First-principles data

With r2SCAN-L, we obtain for La2Rh3Ge [R-3m] a density of states within about 0.4 eV of the Fermi energy of 0.528 states/eV per atom.
With r2SCAN, we obtain for a sulfur substitutional on nitrogen (S_N) (next to 3 Mo and 3 V) in TiVMo2N4 [P-6m2] (1 out of 16) a density of states within about 0.4 eV of the Fermi energy of 0.394 states/eV per atom.
With HSE06, we obtain for the (100) face of Ca4GeS5 [I4] (thickness t = 4.4 Å) a calculated band gap of 2.02 eV.
With PBEsol, we obtain for Co2AgCu [R3m] an E_form of 0.22 eV per atom.